DFT results

## In<sub>3</sub>BP<sub>4</sub> (Imm2), (001) in-plane biaxial strain of +2.4%
GGA-PBEsol results
cell volume per atom: 23 A^3/atom

## NbMnPd<sub>6</sub> (P4/mmm)
r²SCAN results
isotropic aggregate V<sub>S</sub>: 2.757 km s⁻¹
Debye temperature derived from elastic moduli: 371.5 K